Simulation summary

crystal & space group & functional & formation enthalpy [eV/atom] \\
\hline
Al2Mn2Ni & I4/mmm & r2SCAN & -0.38 \\